Relaxed structures from a DFT study of a regular Hf-O bond near the interface of HfO2 on In-terminated InAs(001)

They can include metastable forms and reference structures, such as a clean host or a free molecule. Learned potentials proposed many of the starting structures, and made any amorphous part.

A reaction's end (As40H4Hf42In48O95), relaxed in r2SCAN:
229
Lattice="12.2171 0 0 0 12.2171 0 -0.5656 0.4822 28.2393" pbc="T T T"
O 0.873 0.737 0.043
In 12.036 2.759 0.246
In 5.896 3.259 0.213
In 8.618 6.885 0.412
In 9.292 11.905 0.446
In 2.86 0.112 0.727
In 2.761 6.525 0.762
As 10.668 7.965 1.609
As 1.209 4.631 1.712
As 7.373 4.897 1.708
As 7.358 10.788 1.783
As 10.369 1.618 1.851
As 4.564 1.675 1.929
As 4.532 8.031 1.866
As 1.306 10.689 2.027
In 11.908 6.228 3.207
In 9.027 9.288 3.247
In 2.894 3.243 3.252
In 8.855 3.296 3.271
In 5.976 0.107 3.436
In 12.003 0.133 3.365
In 5.901 6.336 3.367
In 2.897 9.277 3.508
As 1.357 1.709 4.807
As 10.446 4.732 4.823
As 4.347 4.784 4.843
As 1.274 7.676 4.836
As 7.454 1.722 4.892
As 7.493 7.824 4.853
As 10.446 10.841 4.871
As 4.425 10.849 4.972
In 12.033 3.217 6.333
In 12.014 9.285 6.337
In 2.843 0.19 6.386
In 8.965 0.165 6.412
In 5.872 3.241 6.367
In 2.809 6.243 6.417
In 8.955 6.263 6.38
In 5.969 9.31 6.437
As 4.34 1.732 7.919
As 10.535 1.682 7.888
As 7.394 4.771 7.9
As 4.383 7.775 7.902
As 10.495 7.776 7.901
As 1.355 10.799 7.867
As 1.271 4.748 7.953
As 7.477 10.84 7.977
In 8.99 3.249 9.342
In 5.863 0.163 9.398
In 2.881 9.3 9.445
In -0.184 12.304 9.381
In 2.819 3.244 9.469
In 5.877 6.279 9.47
In 12 6.314 9.499
In 8.999 9.257 9.488
As 7.451 1.718 10.808
As 1.27 1.662 10.914
As 4.299 4.822 11.015
As 10.404 4.798 10.964
As 1.332 7.84 11.041
As 7.411 7.772 11.034
As 10.644 10.705 10.967
As 4.421 10.81 10.966
In 8.952 12.267 12.176
In 5.978 3.292 12.326
In 11.917 3.194 12.384
In 2.818 12.341 12.382
In 2.789 6.341 12.642
In 8.912 6.27 12.614
In 5.972 9.358 12.599
In -0.035 9.355 12.754
As 4.497 1.651 13.687
As 10.227 1.682 13.739
As 7.759 10.79 13.931
As 1.229 4.608 14.007
As 7.333 4.682 14.135
As 10.568 7.656 14.172
As 4.314 7.95 14.167
As 1.502 11.029 14.227
In 6.045 12.342 15.118
In 3.092 3.199 15.202
In 11.828 0.422 15.316
In 8.525 2.721 15.5
In 11.516 5.549 15.521
In 5.606 6.102 15.502
In 9.422 9.411 15.753
In 3.245 9.692 15.939
O 11.063 10.798 16.049
O 10.065 4.144 16.133
O 3.91 4.931 16.062
O 5.228 10.774 16.211
O 6.691 1.703 16.443
O 2.684 1.798 16.607
O -0.169 2.003 16.792
H 8.164 9.33 16.931
H 3.159 11.81 16.979
O 9.408 1.706 17.201
O 1.555 9.245 17.317
H 2.619 11.445 17.349
O 10.865 8.366 17.567
O 11.78 5.381 17.694
O 5.612 6.341 17.657
O 8.421 6.543 17.664
Hf -0.271 10.122 17.745
Hf 10.692 3.234 17.832
O 4.131 9.057 17.814
Hf 1.431 1.747 18.036
Hf 3.861 5.297 18.073
Hf 5.699 10.362 18.172
Hf 5.849 1.835 18.276
O 4.691 3.372 18.299
O 0.746 11.963 18.298
Hf 10.227 6.727 18.507
O 7.54 11.4 18.542
O 4.937 12.297 18.488
O 2.266 3.925 18.561
O 10.118 10.898 18.629
O 2.288 6.547 18.698
Hf 9.086 0.499 18.815
Hf 7.068 6.809 19.01
O 6.909 8.886 19.018
Hf 2.576 8.68 19.084
O 0.095 3.105 19.206
O 9.74 4.604 19.16
O 7.554 2.036 19.283
Hf 0.756 5.178 19.448
O 2.597 1.291 19.662
O 10.026 2.132 19.657
O 0.456 9.625 19.682
Hf 8.638 9.966 19.737
O 2.889 10.608 19.737
O 9.023 7.785 19.871
O 11.753 6.879 19.975
O 4.353 5.122 20.053
O 7.224 5.077 20.085
Hf 3.462 3.23 20.24
O 4.338 7.916 20.182
O 5.326 10.462 20.24
Hf 8.463 3.511 20.335
O 5.04 1.91 20.422
Hf 1.214 11.514 20.4
Hf 4.236 12.137 20.448
O 11.719 12.535 20.583
O 8.992 11.858 20.762
O 2.131 4.928 20.994
Hf 11.531 2.385 21.115
O 1.838 7.872 21.114
O 10.221 9.545 21.25
Hf -0.06 8.43 21.278
O -0.298 4.55 21.393
Hf 3.459 6.521 21.417
O 6.875 7.311 21.474
Hf 5.611 8.915 21.495
O 7.67 9.773 21.701
O 1.236 2.535 21.809
O 2.646 12.182 21.82
O 5.805 12.359 21.891
O 9.72 3.243 22.001
O 6.968 3.296 22.037
O 8.875 5.859 22.045
Hf 8.873 7.963 22.02
Hf 10.569 11.522 22.095
O 0.4 10.465 22.172
O 3.727 2.937 22.28
Hf 6.898 5.314 22.339
O 4.994 5.625 22.516
Hf 5.502 1.973 22.592
O 11.191 1.179 22.722
O 10.854 7.451 22.652
Hf 10.559 5.109 22.814
O 4.221 8.075 22.774
Hf 1.414 4.481 22.887
Hf 7.153 11.422 23.148
Hf 2.316 1.464 23.218
O 5.584 10.122 23.228
O 2.728 5.893 23.321
O 9.035 12.271 23.424
O 0.085 5.653 23.836
Hf 9.835 1.96 23.988
O 8.601 8.067 23.979
O 4.08 1.065 24.087
O 6.693 1.073 24.08
O 11.101 3.525 24.13
O 10.84 10.632 24.05
O 1.879 3.169 24.318
O 1.02 0.433 24.35
O 6.853 5.362 24.351
Hf 4.529 6.154 24.433
Hf 0.726 10.6 24.375
Hf 4.267 9.268 24.553
O 9.828 5.75 24.683
O 0.385 8.593 24.693
O 2.746 10.591 24.712
Hf 10.592 7.839 24.81
O 8.382 3.042 24.88
O 7.755 10.546 24.954
O 5.762 7.828 25.061
O 3.195 7.662 25.258
O 4.138 4.542 25.418
O 10.635 0.964 25.533
Hf 11.587 4.822 25.719
Hf 7.474 8.599 25.723
Hf 9.606 11.217 25.654
Hf 6.999 1.837 25.94
Hf 8.255 4.886 25.888
O 9.708 9.146 26.045
O 5.054 10.449 26.048
Hf 3.913 12.261 25.991
Hf 1.355 7.381 26.099
O 1.377 5.349 26.181
Hf 0.34 1.011 26.295
Hf 2.538 3.675 26.291
O 11.53 6.832 26.256
O 0.222 11.117 26.323
O 2.427 1.45 26.5
O 8.213 0.503 26.638
O 0.269 3.134 26.57
O 8.098 6.771 26.611
O 5.275 1.275 26.685
O 6.907 3.652 26.965
O 10.03 4.348 26.965
H 2.9 6.724 27.409
O 1.02 8.461 27.741
O 6.926 8.911 27.663
O 10.082 11.191 27.668
O 3.499 11.492 27.847
O 3.374 4.076 27.987
In -0.409 10.019 28.17
In 5.175 10.112 28.212

A reaction's end (As40H4Hf42In48O95), relaxed in r2SCAN:
229
Lattice="12.2171 0 0 0 12.2171 0 -0.5656 0.4822 28.2393" pbc="T T T"
O 0.861 0.722 0.034
In 5.861 3.248 0.225
In 12.028 2.758 0.288
In 8.59 6.908 0.379
In 9.248 11.909 0.462
In 2.826 0.09 0.737
In 2.759 6.51 0.741
As 10.654 7.94 1.594
As 1.219 4.619 1.719
As 7.373 4.888 1.684
As 4.536 8.009 1.846
As 7.334 10.755 1.784
As 4.544 1.644 1.923
As 10.361 1.594 1.868
As 1.294 10.652 2.031
In 11.898 6.203 3.2
In 9.02 9.256 3.245
In 2.89 3.21 3.265
In 8.844 3.282 3.265
In 5.963 0.077 3.432
In 11.999 0.094 3.377
In 5.902 6.306 3.357
In 2.9 9.238 3.501
As 1.367 1.656 4.816
As 4.368 4.734 4.84
As 10.454 4.69 4.815
As 1.282 7.63 4.824
As 7.457 1.68 4.873
As 7.504 7.774 4.851
As 10.454 10.787 4.871
As 4.433 10.8 4.968
In 12.029 3.159 6.332
In 12.023 9.223 6.341
In 2.861 0.133 6.399
In 8.968 0.118 6.393
In 5.885 3.18 6.372
In 2.809 6.178 6.402
In 8.966 6.207 6.385
In 5.978 9.256 6.433
As 10.526 1.623 7.883
As 4.374 1.659 7.933
As 1.293 4.664 7.939
As 7.432 4.683 7.902
As 4.402 7.694 7.874
As 10.524 7.696 7.907
As 1.374 10.728 7.865
As 7.51 10.775 7.96
In 9.007 3.17 9.394
In 5.885 6.179 9.438
In 2.896 9.196 9.428
In -0.177 12.244 9.354
In 5.925 12.311 9.405
In 2.835 3.165 9.477
In 12.019 6.204 9.501
In 9.03 9.194 9.479
As 1.253 1.597 10.902
As 7.475 1.642 10.88
As 4.475 10.694 10.91
As 4.321 4.745 11.006
As 10.469 4.68 11.014
As 1.397 7.68 11.026
As 7.447 7.657 10.972
As 10.698 10.622 10.951
In 9.047 12.199 12.198
In 2.836 12.226 12.255
In 5.926 3.194 12.378
In -0.196 3.147 12.511
In 5.984 9.187 12.541
In 8.931 6.18 12.585
In 2.804 6.181 12.705
In 0.001 9.18 12.691
As 4.333 1.583 13.661
As 10.37 1.535 13.837
As 7.766 10.654 13.823
As 7.348 4.616 14.114
As 10.58 7.575 14.137
As 1.648 10.791 14.089
As 1.422 4.422 14.184
As 4.37 7.809 14.182
In 5.982 12.215 14.844
In -0.063 12.456 15.189
In 8.586 2.683 15.411
In 11.624 5.506 15.462
In 5.606 5.953 15.564
In 9.458 9.417 15.643
In 3.166 2.812 15.676
In 3.343 9.607 15.913
O 10.26 4.005 16.035
O 11.198 10.682 15.956
O 6.773 1.511 16.07
O 1.334 1.645 16.232
O 3.935 4.793 16.188
O 5.186 10.816 16.164
H 8.283 9.331 16.898
H 4.116 2.067 17.018
O 1.65 9.158 17.286
O 8.688 2.312 17.52
O 10.912 8.27 17.519
O 11.094 1.368 17.651
O 11.687 5.411 17.693
O 5.577 6.463 17.7
O 8.389 6.564 17.686
Hf -0.224 9.978 17.674
O 4.214 9.181 17.845
Hf 10.48 3.424 17.942
Hf 6.306 1.795 17.988
Hf 0.909 1.476 18.13
Hf 5.802 10.502 18.104
O 5.601 3.697 18.203
Hf 3.922 5.291 18.156
O 0.816 11.724 18.247
O 7.707 11.557 18.367
O 2.38 3.909 18.543
Hf 10.182 6.753 18.542
O 5.115 12.446 18.466
O 2.332 6.569 18.65
O 10.234 10.841 18.557
Hf 9.409 0.583 18.732
O 6.984 9.008 18.934
H 6.043 4.114 18.98
Hf 7.045 6.921 19.026
O 0.044 3.217 19.146
Hf 2.657 8.735 19.065
O 9.647 4.699 19.266
Hf 0.812 5.276 19.307
O 2.405 1.24 19.523
O 7.418 1.931 19.64
O 0.506 9.583 19.663
Hf 8.7 10.076 19.664
O 9.944 2.257 19.804
O 2.939 10.634 19.767
O 9.041 7.871 19.865
O 11.791 6.868 19.98
O 4.255 4.945 20.116
O 7.121 5.122 20.082
O 4.411 7.871 20.136
O 5.38 10.541 20.169
O -0.389 0.472 20.439
Hf 3.072 3.145 20.421
Hf 8.331 3.484 20.438
Hf 1.247 11.499 20.404
Hf 4.265 12.232 20.353
O 4.743 2.037 20.512
O 9.145 11.921 20.603
O 2 5.056 20.988
Hf 11.501 2.495 21.116
O 1.879 7.922 21.097
O 10.258 9.609 21.23
Hf -0.033 8.436 21.255
Hf 3.452 6.541 21.399
O 6.885 7.419 21.437
O -0.344 4.529 21.494
Hf 5.608 9.008 21.458
O 1.334 2.609 21.677
O 7.692 9.893 21.668
O 2.658 12.296 21.777
O 5.767 12.457 21.848
O 8.846 5.945 22.034
Hf 8.874 8.074 21.998
O 9.631 3.295 22.093
O 6.883 3.398 22.094
O 0.402 10.537 22.15
Hf 10.588 11.586 22.055
Hf 6.888 5.419 22.363
O 3.633 3.106 22.458
O 4.995 5.771 22.522
Hf 5.394 2.069 22.576
O 10.836 7.501 22.643
O 11.237 1.246 22.675
O 4.166 8.2 22.702
Hf 10.505 5.164 22.84
Hf 1.38 4.559 22.921
Hf 7.112 11.52 23.135
Hf 2.273 1.5 23.237
O 5.581 10.184 23.205
O 9.004 12.376 23.246
O 2.714 5.955 23.311
Hf 9.797 2.017 23.94
O 0.045 5.717 23.868
O 8.577 8.117 23.962
O 10.8 10.717 24.006
O 4.024 1.085 24.077
O 6.642 1.139 24.065
O 11.058 3.571 24.166
O 1.722 3.183 24.328
O 0.984 0.451 24.352
O 6.805 5.399 24.372
Hf 0.679 10.628 24.375
Hf 4.502 6.186 24.451
Hf 4.233 9.31 24.5
O 9.783 5.789 24.7
O 0.347 8.624 24.684
O 2.703 10.62 24.706
Hf 10.562 7.855 24.807
O 8.37 3.067 24.901
O 7.773 10.624 24.922
O 5.736 7.88 25.015
O 3.174 7.699 25.237
O 4.081 4.556 25.395
O 10.598 0.988 25.492
Hf 11.538 4.847 25.75
Hf 7.445 8.666 25.683
Hf 9.614 11.259 25.685
Hf 6.977 1.858 25.935
Hf 8.216 4.913 25.912
O 9.695 9.182 26.028
O 5.039 10.482 26.013
Hf 3.884 12.28 25.985
Hf 1.327 7.4 26.084
O 1.341 5.366 26.187
Hf 0.299 1.049 26.284
Hf 2.499 3.689 26.289
O 11.501 6.865 26.267
O 0.132 11.138 26.304
O 2.389 1.476 26.471
O 8.195 0.526 26.646
O 0.214 3.156 26.608
O 8.054 6.821 26.577
O 5.247 1.295 26.676
O 6.862 3.67 26.959
O 9.978 4.4 26.992
H 2.886 6.739 27.376
O 6.908 8.949 27.631
O 1.013 8.472 27.727
O 10.051 11.2 27.693
O 3.464 11.495 27.826
O 3.344 4.082 27.98
In -0.439 10.013 28.172
In 5.147 10.12 28.186

A reaction's end (As40H4Hf42In48O95), relaxed in HSE06:
229
Lattice="12.2171 0 0 0 12.2171 0 -0.5656 0.4822 28.2393" pbc="T T T"
O 0.904 0.745 0.047
In 5.904 3.288 0.231
In 12.055 2.762 0.257
In 8.614 6.891 0.417
In 9.305 11.893 0.455
In 2.868 0.111 0.754
In 2.74 6.543 0.779
As 10.658 7.968 1.628
As 1.212 4.634 1.737
As 7.382 4.905 1.73
As 7.363 10.789 1.793
As 10.383 1.613 1.853
As 4.566 1.69 1.935
As 4.527 8.035 1.875
As 1.308 10.699 2.05
In 11.9 6.231 3.218
In 2.897 3.242 3.271
In 8.866 3.289 3.276
In 9.021 9.287 3.264
In 5.976 0.116 3.434
In 12 0.138 3.385
In 5.896 6.34 3.375
In 2.899 9.279 3.52
As 1.357 1.71 4.821
As 10.447 4.729 4.831
As 1.275 7.679 4.843
As 7.458 1.721 4.893
As 4.35 4.785 4.854
As 7.487 7.823 4.862
As 10.446 10.84 4.88
As 4.43 10.854 4.973
In 12.033 3.218 6.341
In 12.015 9.285 6.343
In 2.848 0.19 6.39
In 8.966 0.165 6.415
In 5.878 3.24 6.368
In 2.81 6.245 6.421
In 8.955 6.263 6.382
In 5.967 9.312 6.439
As 4.346 1.731 7.919
As 10.533 1.682 7.891
As 7.397 4.77 7.901
As 4.384 7.777 7.904
As 10.495 7.775 7.902
As 1.356 10.802 7.867
As 1.276 4.747 7.954
As 7.477 10.839 7.976
In 8.989 3.25 9.342
In 5.867 0.161 9.397
In 2.882 9.304 9.439
In -0.183 12.307 9.379
In 2.823 3.243 9.466
In 5.878 6.277 9.465
In 11.999 6.31 9.494
In 9 9.258 9.483
As 7.451 1.719 10.804
As 1.274 1.662 10.91
As 4.304 4.82 11.011
As 10.407 4.795 10.961
As 1.335 7.838 11.027
As 7.417 7.767 11.026
As 10.645 10.704 10.961
As 4.42 10.811 10.962
In 8.965 12.28 12.163
In 5.977 3.286 12.323
In 11.923 3.195 12.377
In 2.817 12.339 12.378
In 2.794 6.348 12.625
In 8.918 6.27 12.608
In 5.964 9.344 12.581
In -0.03 9.345 12.738
As 4.487 1.656 13.681
As 10.238 1.68 13.736
As 7.73 10.817 13.896
As 1.229 4.624 13.99
As 7.336 4.677 14.124
As 10.57 7.662 14.162
As 4.318 7.944 14.162
As 1.502 11.018 14.214
In 6.024 12.351 15.12
In 3.079 3.208 15.19
In 11.836 0.413 15.306
In 8.539 2.728 15.491
In 11.521 5.556 15.515
In 5.602 6.087 15.492
In 9.397 9.475 15.661
In 3.247 9.686 15.937
O 11.064 10.797 16.038
O 10.09 4.14 16.112
O 3.916 4.921 16.055
O 5.22 10.782 16.208
O 6.685 1.697 16.435
O 2.656 1.816 16.587
O -0.18 1.967 16.8
H 8.215 9.312 16.901
H 3.153 11.82 16.962
O 9.393 1.73 17.199
O 1.563 9.257 17.311
H 2.611 11.455 17.334
O 5.625 6.33 17.64
O 10.9 8.353 17.591
O 11.783 5.381 17.687
O 8.434 6.539 17.665
Hf -0.28 10.107 17.739
Hf 10.698 3.236 17.823
O 4.131 9.061 17.806
Hf 1.431 1.739 18.036
Hf 3.868 5.296 18.068
Hf 5.697 10.363 18.171
Hf 5.856 1.833 18.274
O 4.699 3.372 18.308
O 0.757 11.96 18.317
Hf 10.237 6.726 18.509
O 7.547 11.396 18.531
O 4.945 12.298 18.49
O 2.277 3.931 18.561
O 10.12 10.899 18.618
O 2.296 6.547 18.689
Hf 9.086 0.501 18.807
Hf 7.081 6.811 18.998
O 6.92 8.888 18.99
O 9.743 4.593 19.147
Hf 2.578 8.685 19.081
O 0.101 3.105 19.198
O 7.56 2.033 19.276
Hf 0.77 5.176 19.442
O 10.032 2.128 19.65
O 2.614 1.311 19.654
O 0.464 9.619 19.677
Hf 8.641 9.968 19.73
O 2.896 10.607 19.745
O 9.02 7.786 19.87
O 4.354 5.134 20.044
O 11.754 6.864 19.98
O 7.238 5.084 20.086
Hf 3.482 3.231 20.227
O 4.331 7.929 20.19
O 5.335 10.463 20.237
Hf 8.467 3.51 20.326
O 5.053 1.902 20.42
Hf 1.211 11.502 20.397
Hf 4.238 12.137 20.448
O 11.73 12.534 20.602
O 9.006 11.853 20.742
O 2.138 4.916 20.988
Hf 11.529 2.385 21.114
O 1.833 7.866 21.101
O 10.217 9.541 21.245
Hf -0.063 8.427 21.271
O -0.294 4.542 21.398
Hf 3.458 6.522 21.414
O 6.874 7.317 21.474
Hf 5.609 8.918 21.501
O 7.667 9.774 21.699
O 1.218 2.53 21.834
O 2.641 12.188 21.809
O 5.796 12.355 21.906
O 6.965 3.3 22.03
O 9.719 3.251 21.989
Hf 8.869 7.965 22.017
O 8.873 5.866 22.053
Hf 10.566 11.519 22.094
O 0.39 10.451 22.172
O 3.725 2.913 22.267
Hf 6.898 5.317 22.334
O 4.994 5.625 22.515
Hf 5.505 1.968 22.595
O 11.161 1.181 22.715
O 10.853 7.458 22.656
Hf 10.555 5.104 22.815
O 4.221 8.069 22.78
Hf 1.413 4.473 22.879
Hf 2.319 1.461 23.22
O 5.578 10.113 23.236
Hf 7.14 11.418 23.171
O 2.723 5.896 23.305
O 9.026 12.256 23.422
O 0.078 5.634 23.832
Hf 9.828 1.95 23.998
O 8.601 8.072 23.979
O 4.081 1.062 24.089
O 6.696 1.074 24.087
O 11.074 3.524 24.136
O 10.839 10.633 24.059
O 1.88 3.17 24.316
O 6.863 5.355 24.345
O 1.014 0.43 24.35
Hf 4.514 6.162 24.424
Hf 0.717 10.602 24.385
Hf 4.258 9.263 24.562
O 9.827 5.752 24.685
O 0.377 8.597 24.71
O 2.74 10.591 24.713
Hf 10.586 7.839 24.808
O 8.377 3.03 24.9
O 7.745 10.543 24.972
O 5.753 7.828 25.065
O 3.183 7.661 25.265
O 4.126 4.555 25.407
O 10.635 0.951 25.533
Hf 11.578 4.82 25.719
Hf 7.474 8.585 25.728
Hf 9.601 11.209 25.664
Hf 8.252 4.88 25.888
Hf 6.998 1.828 25.957
O 9.689 9.139 26.044
Hf 3.9 12.257 26
Hf 1.342 7.381 26.113
O 5.027 10.437 26.068
O 1.369 5.35 26.186
O 11.529 6.829 26.248
Hf 0.347 1.015 26.298
Hf 2.54 3.683 26.285
O 0.233 11.123 26.333
O 2.425 1.458 26.479
O 0.261 3.135 26.58
O 8.087 6.761 26.627
O 8.22 0.499 26.659
O 5.28 1.248 26.681
O 6.899 3.643 26.976
O 10.028 4.351 26.966
H 2.879 6.722 27.429
O 6.917 8.903 27.668
O 10.088 11.178 27.677
O 0.995 8.457 27.76
O 3.501 11.507 27.866
O 3.398 4.066 27.974
In -0.394 10.038 28.192
In 5.177 10.117 28.221

A reaction's end (As40H4Hf42In48O95), relaxed in HSE06:
229
Lattice="12.2171 0 0 0 12.2171 0 -0.5656 0.4822 28.2393" pbc="T T T"
O 1.018 0.699 0.061
In 5.853 3.255 0.235
In 8.591 6.91 0.369
In 0.128 2.643 0.474
In 9.304 11.919 0.453
In 2.8 6.541 0.731
In 2.889 12.223 0.855
As 10.661 7.93 1.595
As 7.389 4.879 1.689
As 1.325 4.643 1.804
As 7.381 10.774 1.782
As 10.436 1.596 1.86
As 4.569 8.025 1.859
As 4.58 1.639 1.957
As 1.287 10.61 2.084
In 8.889 3.278 3.249
In 11.908 6.205 3.212
In 9.037 9.249 3.244
In 2.961 3.196 3.34
In 6.014 0.078 3.448
In 12.001 0.077 3.419
In 5.929 6.302 3.358
In 2.929 9.214 3.531
As 1.39 1.639 4.833
As 10.479 4.68 4.819
As 1.305 7.612 4.841
As 7.509 1.682 4.876
As 4.423 4.74 4.878
As 7.525 7.77 4.852
As 10.467 10.761 4.892
As 4.463 10.799 4.968
In 12.052 3.147 6.336
In 2.889 0.119 6.406
In 5.935 3.17 6.385
In 2.832 6.165 6.417
In 8.986 6.202 6.38
In 5.998 9.248 6.431
In 12.048 9.208 6.352
In 8.993 12.325 6.403
As 10.548 1.614 7.887
As 4.401 1.653 7.928
As 1.313 4.648 7.94
As 7.463 4.683 7.909
As 4.423 7.689 7.874
As 10.542 7.685 7.908
As 1.395 10.72 7.867
As 7.527 10.765 7.956
In 9.029 3.163 9.392
In 5.902 6.172 9.435
In 2.915 9.187 9.422
In -0.159 12.233 9.353
In 5.942 12.299 9.395
In 2.858 3.152 9.473
In -0.185 6.185 9.491
In 9.044 9.185 9.471
As 1.274 1.584 10.893
As 7.485 1.638 10.86
As 10.703 10.617 10.943
As 4.493 10.684 10.896
As 4.336 4.738 11
As 10.483 4.674 11.01
As 7.462 7.65 10.964
As 1.411 7.661 11.004
In 2.857 12.211 12.24
In 9.05 12.201 12.178
In 5.941 3.183 12.363
In -0.191 3.126 12.489
In 5.991 9.175 12.524
In 8.935 6.171 12.576
In 2.819 6.181 12.692
In 0.006 9.149 12.657
As 4.342 1.58 13.637
As 10.371 1.527 13.818
As 7.754 10.666 13.795
As 1.661 10.748 14.043
As 7.359 4.601 14.1
As 10.58 7.571 14.122
As 1.403 4.431 14.157
As 4.379 7.808 14.17
In 5.977 12.22 14.844
In -0.046 12.416 15.106
In 8.595 2.67 15.41
In 11.593 5.487 15.443
In 5.609 5.941 15.538
In 3.115 2.82 15.608
In 9.46 9.454 15.587
In 3.347 9.606 15.907
O 11.2 10.694 15.946
O 10.248 3.99 16.043
O 6.783 1.512 16.052
O 1.256 1.598 16.168
O 3.951 4.787 16.154
O 5.175 10.829 16.156
H 8.322 9.347 16.867
H 3.893 2.057 17.002
O 1.654 9.194 17.28
O 8.677 2.284 17.527
O 10.933 8.28 17.532
O 11.091 1.393 17.692
O 11.675 5.416 17.668
O 5.594 6.433 17.679
O 8.402 6.575 17.678
Hf -0.232 9.994 17.673
O 4.212 9.2 17.835
Hf 6.402 1.756 18.003
Hf 10.474 3.431 17.961
Hf 0.906 1.49 18.086
Hf 3.942 5.256 18.127
Hf 5.793 10.515 18.1
O 5.6 3.63 18.196
O 0.795 11.749 18.267
O 7.7 11.608 18.37
O 2.37 3.918 18.524
Hf 10.189 6.766 18.538
O 5.122 12.469 18.465
O 2.362 6.569 18.602
O 10.222 10.848 18.561
Hf 9.431 0.589 18.765
O 6.996 9.025 18.892
H 6.025 4.058 18.97
Hf 7.054 6.925 19.008
O 0.045 3.24 19.145
Hf 2.655 8.755 19.06
Hf 0.848 5.299 19.238
O 9.641 4.715 19.266
O 2.372 1.253 19.52
O 7.442 1.948 19.677
O 0.499 9.599 19.657
Hf 8.69 10.084 19.671
O 9.944 2.287 19.816
O 2.929 10.646 19.773
O 9.032 7.879 19.858
O 11.798 6.858 19.966
O 4.225 4.934 20.098
O 7.108 5.131 20.065
O 4.392 7.888 20.134
O 5.375 10.545 20.158
Hf 3.041 3.145 20.425
Hf 1.236 11.523 20.402
Hf 4.259 12.24 20.351
O 11.786 0.453 20.481
O 4.71 2.035 20.534
Hf 8.335 3.515 20.461
O 9.136 11.916 20.621
O 1.957 5.058 20.965
Hf 11.494 2.502 21.133
O 1.867 7.931 21.06
Hf -0.048 8.442 21.236
O 10.243 9.609 21.232
Hf 3.425 6.541 21.377
O 6.87 7.425 21.419
Hf 5.592 9.012 21.458
O -0.365 4.503 21.577
O 1.32 2.607 21.687
O 7.674 9.885 21.657
O 2.645 12.318 21.772
O 5.759 12.46 21.845
O 8.825 5.938 22.034
Hf 8.862 8.067 21.992
O 9.613 3.296 22.117
O 6.86 3.416 22.09
O 0.391 10.531 22.15
Hf 10.586 11.59 22.069
Hf 6.854 5.433 22.349
O 3.608 3.106 22.462
O 4.959 5.771 22.49
Hf 5.378 2.07 22.574
O 10.826 7.505 22.638
O 11.2 1.264 22.69
O 4.16 8.193 22.705
Hf 1.347 4.576 22.924
Hf 10.472 5.158 22.885
Hf 7.097 11.523 23.137
O 5.565 10.186 23.2
Hf 2.267 1.515 23.251
O 2.681 5.981 23.276
O 8.998 12.352 23.281
O 0.014 5.703 23.913
Hf 9.775 2.017 23.968
O 8.559 8.139 23.95
O 10.806 10.713 24.027
O 4.025 1.091 24.065
O 6.633 1.136 24.061
O 10.985 3.584 24.237
O 0.952 0.453 24.342
O 1.675 3.196 24.329
O 6.733 5.431 24.347
Hf 4.484 6.211 24.42
Hf 0.678 10.628 24.382
Hf 4.217 9.315 24.503
O 9.743 5.832 24.703
O 0.332 8.629 24.7
O 2.702 10.645 24.696
Hf 10.544 7.864 24.802
O 8.32 3.068 24.899
O 7.742 10.632 24.93
O 5.706 7.898 25.019
O 3.142 7.709 25.229
O 4.023 4.602 25.381
O 10.602 0.972 25.501
Hf 7.427 8.667 25.683
Hf 9.59 11.257 25.673
Hf 11.457 4.851 25.818
Hf 6.962 1.848 25.94
Hf 8.169 4.92 25.913
O 9.654 9.185 26.021
O 5.01 10.476 26.025
Hf 3.862 12.286 25.983
Hf 1.3 7.384 26.085
O 1.286 5.359 26.248
Hf 0.318 1.044 26.278
Hf 2.48 3.709 26.276
O 11.471 6.886 26.275
O 0.196 11.149 26.328
O 2.385 1.502 26.377
O 7.99 6.83 26.582
O 8.199 0.531 26.661
O 5.241 1.27 26.67
O 0.155 3.144 26.673
O 6.809 3.657 26.954
O 9.854 4.481 26.961
H 2.902 6.727 27.369
O 6.909 8.961 27.64
O 1.01 8.456 27.739
O 10.087 11.201 27.679
O 3.479 11.51 27.842
O 3.346 4.032 27.971
In -0.405 10.025 28.177
In 5.176 10.145 28.185
